1. GdCuHg$_{6}$Zn$_{8}$Se$_{8}$S$_{8}$(11$\bar{2}$) slab (Cm, No. 8): r2SCAN+rVV10 surface energy 0.56 J/m2
2. AgRu(SO4)2 (C2/m), (001) surface: r2SCAN meta-GGA surface energy 0.37 J/m2